otherwise H-covered (0001) surface of 4H-SiC, reaction SiHCl(g) → SiHCl* (addition to dangling bonds; the Si atom bridges the two sites) at two neighbouring top atoms (bare Si and bare Si), 0.98 nm² cell by r2SCAN+rVV10 (remark: this method missed its lab check on barriers; a spin crossing wasn't calculated; no saddle was found) → activation barrier relative to the start of the reaction pathway 0.00 eV
AlN(0001) (3 NH₂ + 1 NH₃ on every four surface Al atoms) with the surface product of N-H* + MoO₂Cl₂ → N-MoO₂Cl* + HCl, reaction MoO2Cl* + H2 → MoHOCl(OH)*, 1.00 nm² cell by optB88-vdW//r2SCAN+rVV10 (remark: not checked against measurements; the polar slab has an unscreened field; the precursor's own reaction is doubtful; the reference surface relaxed to a lower form) → barrier height measured from the adsorbed state 1.73 eV, transition-state energy referenced to the reactants at infinite separation 1.62 eV, energy change of reaction from isolated reactants to adsorbed products 0.84 eV
Si0.5Ge0.5(100)-(2×1), with one F on each dimer atom, etch step H(g) → H (on the site's own Si), with the surface's Ge-Si parted (the first reaction of H• near the Si-Ge dimer bond of (*Ge)2(*GeF)SiF), at a site where one Si atom starts bonded to F at 1.59, Ge at 2.38, Ge at 2.39, Ge at 2.46 Å, 1.22 nm² cell by r2SCAN+rVV10 (remark: this method missed its lab check on barriers; another bond may react more easily; no saddle was found; one random arrangement of the alloy; semilocal DFT tends to lower or remove radicals' barriers) → E_a from the initial state of the path 0.00 eV
amorphous Si₃N₄ film surface with NH₂ and NH site densities of 4.3 and 4.3 nm⁻², respectively, reaction N-H* + Ru(dmbd)(CO)3 → N-Ru(CO)3(dmbd·H)* (Ru(dmbd)(CO)3 = tricarbonyl(2,3-dimethylbutadiene)ruthenium), 1.16 nm² cell by ωB97M-V//r2SCAN+rVV10 (remark: r2SCAN+rVV10 missed its lab check on barriers; a lower path may exist; its edge-sharing tetrahedra may be unusually reactive; one patch of a glass that a learned potential made; the slab has a lower form) → barrier height measured from the adsorbed state 2.06 eV, transition-state energy referenced to the reactants at infinite separation 1.22 eV
amorphous SiO₂ with 4.1 OH/nm², reaction O-H* + O-GaMe2* → (O)2GaMe* + CH4 (later ligand exchange; following O-H* + GaMe3 → O-GaMe2* + CH4; the grafted Ga is bonded to one O and one OH of the surface), 1.45 nm² cell by ωB97M-V//r2SCAN+rVV10 with a CCSD(T) cluster correction (remark: r2SCAN+rVV10 missed its lab check on barriers; one patch of a glass that a learned potential made) → E_act 1.43 eV, reverse barrier from the adsorbed products 1.67 eV
amorphous HfO₂ with 6.7 OH/nm², reaction O-H* + BCl3 → O-BCl2* + HCl, 1.19 nm² cell by HSE06-D3(BJ)//r2SCAN+rVV10 (remark: r2SCAN+rVV10 missed its lab check on barriers; includes a surface proton's move; one patch of a glass that a learned potential made; the products lie above the transition state; the saddle covers only an earlier part of the step) → barrier height measured from the adsorbed state 0.37 eV
hydroxylated α-Al₂O₃(0001) surface (15.3 bridging OH nm⁻²), reaction O-H* + AlMe2(OiPr) → O-AlMe(OiPr)* + CH4 (first ligand exchange), 1.37 nm² cell by rev-vdW-DF2//r2SCAN+rVV10 (remark: r2SCAN+rVV10 missed its lab check on barriers) → ΔE‡ (from the adsorbed state) 0.73 eV, apparent barrier referenced to separated reactants -1.26 eV, reverse barrier from the adsorbed products 1.33 eV
bare WC(0001), ending in W, reaction Ru(EtCp)2 → C14H17Ru* + H* (by C-H scission; Ru(EtCp)2 = bis(ethylcyclopentadienyl)ruthenium), 0.88 nm² cell by optB88-vdW//r2SCAN+rVV10 (remark: r2SCAN+rVV10 missed its lab check on barriers; crowded by its periodic images; the adsorbed molecule has a nearly broken bond) → barrier height measured from the adsorbed state 0.50 eV
bare W(110), reaction thiophene → C4H4S* (with its ring open), 1.13 nm² cell by r2SCAN+rVV10 (remark: this method missed its lab check on barriers; the saddle may be that of another motion) → barrier height measured from the adsorbed state 0.08 eV, transition-state energy referenced to the reactants at infinite separation -3.00 eV
H-terminated Si(111) (one H per surface Si atom), etch step (*Si)GeCl3 + H2O(g) → *SiH + GeCl3(OH)(g) (H2O breaking the last Ge-Si back bond), 1.15 nm² cell by r2SCAN+rVV10 (remark: this method missed its lab check on barriers) → barrier height ΔE‡ above the adsorbed pre-reaction complex 2.40 eV, ΔE‡ measured from the separated reactants 2.13 eV, reverse barrier from the adsorbed products 1.93 eV
clean tetragonal SrTiO₃(001) with SrO as the outermost layer, etch step CH2F2(g) → CH2F (on 1 O and 1 Sr) + F (on 2 Sr) (CH2F2 breaking its C-F bond), 1.21 nm² cell by r2SCAN+rVV10 (remark: not checked against measurements) → barrier height measured from the adsorbed state 1.87 eV, energy of the TS referenced to the separated reactants 1.32 eV, reverse barrier 3.69 eV
Al(111) whose terrace holds 0.9 Cl atoms per nm², etch step *AlCl2 + *Cl → AlCl3(g) (the Al is an adatom, and takes Cl from the terrace), 1.10 nm² cell by r2SCAN+rVV10 (remark: not checked against measurements) → E_act 0.11 eV, reverse barrier from the adsorbed products 0.44 eV, overall activation barrier including product desorption (maximum energy increase from any state to a subsequent one) 1.19 eV
amorphous Si2N2O, reaction Si-N + H2O → Si-OH + H-N of one molecule with one Si-N bond, at one 1.75 Å bond picked as typical, with the attacked Si bonded to 4 N, and the leaving N to 3 Si at angles of 90° and 151° to the bond by rev-vdW-DF2 on r2SCAN+rVV10 geometries (remark: barely checked against measurements; a learned potential made the glass; other bonds change too; probably about 0.2 eV too low, to judge by coupled cluster on molecules; includes the molecule's move from another atom, where it may react more easily) → energy barrier relative to the most stable pre-reaction complex at the bond 2.49 eV
dimerized Ge(100)-(2×1), θ(H) = 1 ML, one H on every dimer atom, reaction Ge-H* + SiH3(NiPr2) → Ge-SiH3* + HNiPr2 (ligand exchange on a hydrogen-ended surface), 1.28 nm² cell by RPBE//r2SCAN+rVV10 (remark: not checked against measurements) → ΔE‡ (from the adsorbed state) 0.68 eV, apparent barrier referenced to separated reactants 1.02 eV, reverse barrier from the adsorbed products 0.69 eV, effective energy barrier including the desorption step (largest climb from any state to any later state) 1.07 eV
bare Mo(110), reaction HBpin → B(pin)* + H* (HBpin = pinacolborane), 1.12 nm² cell by rev-vdW-DF2//r2SCAN+rVV10 (remark: r2SCAN+rVV10 missed its lab check on barriers) → barrier height measured from the adsorbed state 0.08 eV, transition-state energy referenced to the reactants at infinite separation -1.72 eV
pristine Cu(111) surface, etch step CCl4(g) → CCl3 (on 3 Cu) + Cl (on 3 Cu), where the CCl3 is held only through its Cl, with no bond from its C to the surface (CCl4 breaking its C-Cl bond), 0.88 nm² cell by r2SCAN+rVV10 (remark: not checked against measurements) → barrier height measured from the adsorbed state 0.06 eV, energy of the TS referenced to the separated reactants -0.50 eV, overall barrier (largest rise from any state to a later one) 0.06 eV